Simulation summary

formula & space group & theory & modulus of rigidity (G) [GPa] & E [GPa] & transverse contraction ratio & ρ [g/cc] & bulk modulus [GPa] & A^U \\
\hline
Pt$_{12}$Zn$_3$Al & P4/mmm, No. 123 & r2SCAN & 81.9 & 221 & 0.35 & 18 & 239 & 0.58 \\